Computed values

transition-state theory on r2SCAN+rVV10 run on amorphous Si3N4 with 4.3 NH2 and 4.3 NH per 100 Å² of surface, reaction [C5HF6O2]* + MoO2Cl2 → Cl* + [C5HF6O2]MoO2Cl at a full inhibitor layer of hexafluoroacetylacetone (enol) (bound by Hhfac + NH2* → C5HO2F6* + NH3; 1.7 per nm²), 10 Pa gas pressure, 1.16 nm² cell (remark: not checked against measurements; its edge-sharing tetrahedra may be unusually reactive; one patch of a glass that a learned potential made; the slab has a lower form; with estimated vibrations) finished: lg(A/s⁻¹) for the forward reaction of the adsorbed reactant, T = 400 °C = 11.4, log10 k_fwd (k_fwd in s⁻¹, adsorbed reactant) at 400 °C = -1.6
PBEsol + Boltzmann transport run on C54 titanium digermanide, a shortest, b intermediate, c longest (remark: the same calculation in r2SCAN missed its lab check) finished: phonon-limited electrical resistivity along a at 295 K = 12.2 μΩ-cm, b-axis phonon-limited resistivity at 295 K = 14.3 μΩ-cm, phonon-limited electrical resistivity along c at 295 K = 12.9 μΩ-cm, ρ_ph,avg at 295 K (average over directions) = 13.1 μΩ-cm
HSE06 on r2SCAN geometries run on low-density amorphous InGaZnO4 (5.24 g/cm³), O atom (bonded to 2 In and 2 Zn; 3.41 Å from the defect) at interstitial H (charge -1; as a hydroxyl; nearest metals Zn at 2.5 Å, In at 2.7 Å, In at 2.7 Å, Zn at 3.1 Å and In at 3.3 Å) (remark: such values missed their lab check; a learned potential made the glass; it may ionize in a larger cell; metals trap two of the electrons, and in HSE06 such forms are almost never as stable as charge +1; includes a lasting rearrangement of the glass) finished: ¹⁷O NMR quadrupolar coupling parameter C_Q = 1.68 MHz
HSE06 on r2SCAN geometries run on In-Ga-Zn oxide (amorphous, 1:3:2 metal atomic ratio), Zn atom (bonded to 4 O at 1.95 to 2.08 Å), defect-free quenched configuration #3 (remark: such values missed their lab check; a learned potential made the glass) finished: ⁶⁷Zn quadrupolar coupling constant C_Q = 8.8 MHz
harmonic transition-state theory on r2SCAN+rVV10//rev-vdW-DF2 run on the reaction Rh(CH2CHCH2)* → Rh(CH2CCH2)* + H* on Si-terminated MnP-type RhSi(011) (axes b < a < c) (remark: the same calculation in rev-vdW-DF2 missed its lab check on barriers; the barrier may be too low, as DFT didn't follow the whole path) finished: log10 of the forward rate constant in s⁻¹ at 200 °C = -1.7, log10 of the forward rate constant in s⁻¹ at 300 °C = 1.1, log10 of the forward rate constant in s⁻¹ at 400 °C = 3.0, log10 of the reverse rate coefficient in s⁻¹ per surface site at 300 °C, for unit coverages of the reacting species = 6.8
HSE06-D3(BJ)//r2SCAN+rVV10 run on OH-terminated amorphous Ta2O5 (4.7 OH nm⁻²), reaction [C4H9O3P]H* + Hf(NMe2)4 → [C4H9O3P]Hf(NMe2)3* + HNMe2 (Hf(NMe2)4 = tetrakis(dimethylamido)hafnium) at a full inhibitor layer of butylphosphonic acid (bound by BuPO3H2 + OH* → PC4H10O3* + H2O; 4.7 per nm²), 1.27 nm² supercell (remark: not checked against measurements; one patch of a glass that a learned potential made; the separated products may be too high; the slab has a lower form) finished: ΔE, separated reactants → separated products = 0.21 eV
RPBE//rev-vdW-DF2 run on the reaction SiClF2* → SiF2* + Cl* on Si-terminated Mo5Si3(110) (remark: not checked against measurements) finished: reaction energy relative to isolated adsorbed species, without coadsorbate interactions = -0.60 eV
PBEsol (partly with r2SCAN force constants) + T-matrix and Boltzmann transport run on β-gallium oxide in No. 12, Cu interstitial (Cu_i), +1 charge state, 1 × 10²⁰ defects per cm³, excluding phonon scattering by free carriers (remark: the same calculation in r2SCAN missed its lab check on dopants that give free carriers; the defect's scattering is probably a little low; the longest shear waves are probably too slow) finished: mean phonon scattering rate at 1 THz due solely to defect-induced IFC changes = 0.39 ns⁻¹
ωB97M-V/SMD//B3LYP-D4 run on the aqueous reaction H2O2 + [SiH2(OH)(BH3)]⁻ → H2O + [SiH2(OH)(OBH3)]⁻, undissociated molecules at 1 mol/L in pure water, no explicit solvent (remark: checked against only a few measurements) finished: ΔG of reaction (25 °C) = -477.3 kJ/mol, electronic reaction energy = -498.0 kJ/mol
HSE06 run on α-alumina in No. 167, Hf-for-Al substitution (HfAl), charge 0, spin 1/2, about C3 symmetry, nucleus: Al with 6 O at 1.85 to 1.99 Å, 5.02 Å from the atom with the most spin, mean of 3 alike (remark: the isotropic part lacks core polarization) finished: ²⁷Al Fermi contact coupling A_iso = 4.07 MHz, axial part b of the aluminum-27 hyperfine interaction (A∥ = A_iso + 2b) = 0.33 MHz
RPBE ΔSCF on r2SCAN+rVV10 geometries run on bare RuAl(110), Cl atom (bonded to P; one of 2 alike) of intact adsorbed PCl3, coverage 1.00 per nm² (remark: not checked against measurements; at best metastable, as a reacted form is lower) finished: ΔBE(Cl 2p3/2) vs. Cl bonded to P in PCl3(g) (adsorbate-free surface work function Φ added) = -2.82 eV
r2SCAN+rVV10 run on bare Ni(100), etch step HCl(g) → Cl (on 4 Ni) + H (on 2 Ni) (HCl breaking its H-Cl bond), 0.96 nm² cell (remark: not checked against measurements; no saddle was found) finished: activation barrier relative to the initial state = 0.00 eV
r2SCAN + T-matrix and Boltzmann transport run on 3C-SiC in F-43m, interstitial Fe, charge +2, no free-carrier scattering, 1e20 defects/cm³ (remark: this method missed its lab check on dopants that give free carriers; the defect's scattering is probably a little low; may not be converged in the phonon mesh) finished: 200 K lattice thermal conductivity = 378 W/m·K, 400 K lattice thermal conductivity = 198 W/m·K, 600 K lattice thermal conductivity = 139 W/m·K
CCSD(T) with measured sublimation enthalpies run on reaction Rh(CH2CHCHCH2)Cp(g) + 2 HCHO(g) → Rh(s) + 9/2 C2H2(g) + 2 CO(g) + 3 H2(g) finished: change in enthalpy on reaction, ΔH, at 298 K = 8.10 eV
transition-state theory on ωB97M-V//r2SCAN+rVV10 run on OH-terminated amorphous HfO2 (6.7 OH nm⁻²), reaction O-H* + Hf(NMe2)4 → O-Hf(NMe2)3* + HNMe2 (Hf(NMe2)4 = tetrakis(dimethylamido)hafnium) at a full inhibitor layer of hexamethyldisilazane (bound by SiMe3(NHSiMe3) + H* → SiC3H9* + SiC3H11N; 2.5 per nm²), less one molecule per cell,, 10 Pa gas pressure, 1.19 nm² cell (remark: not checked against measurements; from a constrained structure, not a true saddle; one patch of a glass that a learned potential made; the top may be a constrained point on the way into the layer; with estimated vibrations) finished: Arrhenius activation energy at 250 °C, relative to the adsorbed state = 0.15 eV, log10 k_fwd (k_fwd in s⁻¹, adsorbed reactant) at 250 °C = 10.6, log10 of the rate constant of the reverse reaction in s⁻¹ at 250 °C = 9.6, log10 of the reaction probability at 250 °C = 0.0
r2SCAN on r2SCAN+rVV10 geometries run on Mo(110) slab with a p(2×1) array of O adatoms in threefold-coordinated hollows (½ monolayer), surface Mo atom (bonded to O and 10 Mo, and to O of the adsorbate; 1.1 Å below the adsorbate-free surface's top heavy atom) beside reacted CF3COOH (split into C2F3O2 (on Mo) and H (on Mo)), 0.89 nm⁻² coverage (remark: other products may be lower) finished: initial-state Bader charge of Mo (no core hole) = 0.60 e, Bader charge on Mo in the core-hole state, including the charge of the hole = 0.15 e
BEEF-vdW on rescaled rev-vdW-DF2 geometries run on Si in place of one Ni atom 4.4 Å below the Ni-terminated δ-Ni2Si(100) surface, axes b < a < c (remark: the same calculation in rev-vdW-DF2 missed its lab check on pure metals; the clean slab may be magnetic) finished: formation energy of substitutional Si on the Ni site, referenced to solid Si and ferromagnetic solid Ni = 1.48 eV
r2SCAN with HSE06 band edges run on C-type yttrium oxide, Pt interstitial (Pt_i), optimal growth conditions for doping, Pt at 0 eV on a chemical-potential scale where the pure element is 0 (remark: a lower state may be missing; the defect may not keep this charge in a larger cell; not checked against measurements) finished: defect formation energy of the -4 charge state for E_F at the valence band edge = 23.28 eV
LAK on r2SCAN geometries run on amorphous In-Ga-Zn oxide (In:Ga:Zn = 5:1:6), Zn atom (bonded to 4 O; 3.96 Å from the defect) at interstitial H (charge -1; as H on metal; nearest metals Ga at 1.6 Å, Ga at 2.4 Å, Zn at 2.4 Å, Zn at 2.9 Å and In at 3.2 Å) (remark: such values missed their lab check; a learned potential made the glass; usually not the lowest form at this charge) finished: ⁶⁷Zn quadrupolar coupling constant C_Q = 13.0 MHz
PBEsol run on zinc-blende GaAs in F-43m, Sr on Ga's site, charge -1, Sr relaxed off the site (remark: from a small supercell, whose images affect the defect strongly) finished: distance r(Sr–As) to the 3 nearest As atoms adjacent to Sr or to its site before relaxation = 2.89 angstrom, Sr–As distance (4th nearest As among the neighbors of Sr and of its original site) = 2.92 angstrom
DD-PBE0 run on O-site vacancy in amorphous quaternary In–Ga–Zn–O, In:Ga:Zn = 4:2:3, simulation cell of 168 atoms, sample ID 6 (remark: a learned potential made the glass; not checked against measurements; corrected for the glass's own relaxation) finished: long-range migration barrier from the lowest-energy site, charge state +2 = 1.26 eV
B3LYP-D4/C-PCM with 12 explicit outer waters run on aqueous [Pd(C2H3N3)(OH)(H2O)2]⁺, square planar, singlet, ligand bound by 1 ring N, protonated at ring N; ligand, in any protonation state: 1,2,4-triazole finished: average distance from palladium to the nitrogen donor in the ligand's ring = 1.992 angstrom, mean Pd–O(hydroxo) distance = 1.991 angstrom, average Pd–OH₂ bond length = 2.077 angstrom, n_HB donated to outer-shell waters = 4, H-bond count with outer waters (solute as acceptor) = 3
DD-RSH-CAM run on cubic BAs in F-43m, interstitial Ta (remark: a lower state may be missing; a charge may not be stable; this method missed its lab check) finished: highest thermodynamically stable charge state = 2 e
r2SCAN on r2SCAN+rVV10 geometries run on O-precovered Ru(0001) (0.25 ML, hcp sites, 2×2), Ga atom (bonded to 3 C, and to O of the surface) of intact adsorbed GaMe3, 0.99 nm⁻² coverage (remark: at best metastable, as a reacted form is lower) finished: initial-state Bader charge of Ga (no core hole) = 1.33 e, Bader charge on Ga in the core-hole state, including the charge of the hole = 1.60 e, increase in the adsorbate's Bader electron population with the core hole (an overestimate of the charge transfer) = 0.38